Computed values

At the DFT-HSE06 level, Ag substituting for Mo in TaWMoP3 in P-6m2 (1 in 6) shows a near-Fermi-level density of states (DOS, window half-width ≈ 0.4 eV) of 0.325 states/eV per atom.